Calculated properties

According to r2SCAN+rVV10, AgAlCl5 [C2/m] has a D$_{calc}$ of 2.78 g/cc, a signed distance to the hull of all other phases (positive above) of 49 meV atom⁻¹ and an atomization energy per atom of 3.18 eV atom⁻¹.
At the r2SCAN level, orthorhombic MgMnO$_2$(OH)$_2$ [Fdd2] shows a D$_{calc}$ of 3.92 g/cc, a signed distance to the hull of all other phases (positive above) of 33 meV atom⁻¹ and an atomization energy per atom of 4.54 eV atom⁻¹.
At the PBE level, tetragonal Na$_2$Hg$_2$MnS$_4$ [P4$_2$/n] shows a D$_{calc}$ of 3.92 g/cc, a signed distance to the hull of all other phases (positive above) of 73 meV atom⁻¹ and an atomization energy per atom of 2.63 eV atom⁻¹.
According to r2SCAN, orthorhombic LiGaB$_2$O$_5$ [Pna2$_1$] has a D$_{calc}$ of 3.07 g/cc, a signed distance to the hull of all other phases (positive above) of 44 meV atom⁻¹ and an atomization energy per atom of 5.86 eV atom⁻¹.